DFT results

amorphous InGaZnO_x (In/Ga/Zn molar ratio 1/3/2), O atom (of a hydroxyl; neighbours Zn at 2.04 Å (which has 4 O), In at 2.13 Å (5 O), Zn at 2.36 Å (5 O); H at 0.971 Å; 0.97 Å from the defect) at interstitial H (charge +1; as a hydroxyl; nearest metals Zn at 2.4 Å, Zn at 2.5 Å, In at 2.6 Å, Zn at 2.7 Å and Zn at 3.0 Å) / HSE06 on r²SCAN geometries (remark: such values missed their lab check; a learned potential made the glass) / electric quadrupole coupling constant C_Q of the O-17 nucleus: -5.98 MHz / quadrupolar asymmetry parameter ηQ: 0.79
OSG network (SiCOH) of composition Si₂₂C₂₂O₃₃H₆₆ with as many CH3 groups as silicon atoms, one H2O molecule, bottleneck of one cell, d(center–nearest atom) = 1.62 Å in the unperturbed host, guest–host d_min = 1.94 Å for H···O / transition-state theory on r²SCAN+rVV10 (remark: not checked against measurements; the glass is a bond-switching model; may hold only below about 10^4 Pa; uncertain by an order of magnitude or more; a real film may be far more permeable) / decimal logarithm of the permeability P (mol m⁻¹ s⁻¹ Pa⁻¹) of that simulation cell in the dilute-gas limit at 25 °C: -13.4
gas-phase dissociative ionization e⁻ + CHCl=CHCl → CHClCCl⁺ + H + 2 e⁻, parent molecule: (Z)-1,2-dichloroethylene / PBE0-D3(BJ)//ωB97X-D3(BJ) / thermochemical threshold Eth(0 K): 13.19 eV
amorphous Si3N4 with 4.3 NH2 and 4.3 NH per nm², tricarbonyl(trimethylenemethane)ruthenium adsorbed on a full inhibitor layer of hexafluoroacetylacetone (enol) (bound by Hhfac + NH2* → C5HO2F6* + NH3; 1.7 per nm²), less one molecule per cell,, 1.16 nm² cell / ωB97M-V//r²SCAN+rVV10 (remark: not checked against measurements; one patch of a glass that a learned potential made; the slab has a lower form) / non-dissociative adsorption energy (negative if bound): -0.83 eV
the gas-phase dissociation TeCl(NH2) → TeCl + NH2 / CCSD(T)//ωB97X-D3(BJ) (remark: not checked against measurements) / bond dissociation energy (BDE) at 0 K: 2.35 eV
a-SiO₂ with a surface OH coverage of 4.1 per nm², reaction OH* + imidazole → N2C3H3* + H2O, at a gas pressure of 10 Pa, in a 1.45 nm² simulation cell / transition-state theory on rev-vdW-DF2//r²SCAN+rVV10 (remark: this method missed its lab check on sticking probabilities; one patch of a glass that a learned potential made; the reference surface relaxed to a lower form; the slab has a lower form) / base-10 logarithm of the reverse rate coefficient in s⁻¹ at 250 °C: 9.4 / log10 of the probability of reaction per gas-surface collision at 250 °C: -12.9
Ni2Si [Pnma], (001) surface, outer planes as cut: Si/Ni/Ni/Si at depths of 0.0/0.4/1.2/1.6 Å, axes: 5.0 × 3.7 × 7.0 Å / RPBE//rev-vdW-DF2 (remark: not checked against measurements) / surface energy σ (at mid-range chemical potentials): 1.7 J/m²
hydroxylated m-ZrO₂(-111) surface (4.5 bridging OH/nm²), reaction Ru(tmm)(CO)3 → Ru(tmm)(CO)2* + CO (Ru(tmm)(CO)3 = tricarbonyl(trimethylenemethane)ruthenium) at a full inhibitor layer of bis(dimethylamino)dimethylsilane (bound by SiMe2(NMe2)2 + H* → SiC4H12N* + C2H7N; 2.3 per nm²), 1.33 nm² supercell / r²SCAN+rVV10 (remark: not checked against measurements; from a constrained structure, not a true saddle; the reference layer relaxed to a lower form) / ΔETS (vs. separated reactants): 5.48 eV / barrier height measured from the adsorbed state: 5.87 eV / ΔETS = ETS(with inhibitor) − ETS(without inhibitor), best site on each surface: 4.78 eV
gaseous WBr5 / PBE0-D3(BJ) (remark: spin-orbit coupling is treated only roughly) / dipole moment μ: 0.81 D / ε_HOMO: -6.82 eV / calculated E_LUMO − E_HOMO: 2.20 eV / zero-point energy (ZPE): 11.2 kJ/mol / S° at 298 K: 453 J/(mol K)
the aqueous cleavage of the Zr-O bond of ZrF3-OZr(OH)3 (a cluster model of ZrO2) by HF with H3O⁺, 3 further explicit waters, etchant at 1 mol/L, its parts already together, a path on which the metal first binds the new group / PBE0-D3(BJ)/SMD//B3LYP-D4 (remark: this method missed its lab check; the change with temperature is unreliable; the metal has fewer neighbors than in many solids, so may react far more easily than its film; the metal may hold too few waters; ωB97M-V's barriers on metals are below measured ones; forms with a further bridge, which can be much lower, were left out) / log10 k (Eyring, per bond, k in s⁻¹, 80 °C, 1 M preassociated etchant): 5.1
Si solute at the Σ19 (116)/[1-10] symmetrical tilt grain boundary of bcc Mo, most favorable segregation site, 1 solute per 0.61 nm² / r2SCAN / distance from the Si solute to the nearest Mo atom: 2.52 Å / Bader charge on the Si solute atom: -0.68 e / Voronoi cell volume of the Si solute: 13.9 Å³
SiC [P63mc], slip by 1/3[-12-10] on (10-10), between atomic planes 1.78 Å apart / r2SCAN (remark: not checked against measurements) / unstable stacking fault energy γ_usf with relaxation only normal to the slip plane: 4264 mJ/m² / normalised shear displacement at the peak of the γ-line, out-of-plane relaxation only: 0.5 / ideal shear strength (atoms relaxed only normal to the slip plane): 45.34 GPa
Ni in place of one W atom 1.5 Å below the W(100) surface / r²SCAN+rVV10 on rescaled rev-vdW-DF2 geometries (remark: the same calculation in rev-vdW-DF2 missed its lab check on pure metals) / formation energy of substitutional Ni with respect to elemental solid W and ferromagnetic bulk Ni: 1.03 eV / E_seg (vs. equivalent site 4.6 Å deep, negative when this site is preferred): -0.32 eV
Ru(10-11) with adsorbed CH₂C(O)CHC(CH)O / rev-vdW-DF2 / net charge of the adsorbed species by Bader analysis: -1.44 e / work function shift on adsorption at 1 adsorbate per 0.93 nm²: -0.54 eV / largest harmonic frequency of the adsorbed species: 3088 cm-1
h-boron nitride, H in an interstitial position paired with the N vacancy, at the measured lattice, charge -1, spin 1/2, about Cs symmetry, nucleus: H with 1 B at 1.17 Å, part of the defect, 2.28 Å from the atom with the most spin / HSE06 / A_iso(¹H): 1.31 MHz / T(¹H) (A∥ = A_iso + 2T): 3.93 MHz / spin density integrated over the atom's Voronoi cell: 0.040 electrons / p-orbital spin population in the atom's PAW sphere: 0.002 electrons
MoCl₂(a) + H(a) → MoCl(a) + HCl(a) reaction on the Si-terminated (10-11) slab of hexagonal MoSi₂ / harmonic transition-state theory on RPBE//rev-vdW-DF2 (remark: the saddle is only one stage's, and another may be higher; the path may not begin at the reactant's pose; DFT didn't follow the whole path) / lg(k_rev/s⁻¹) at 300 °C, site-normalised, unit coverages: 9.0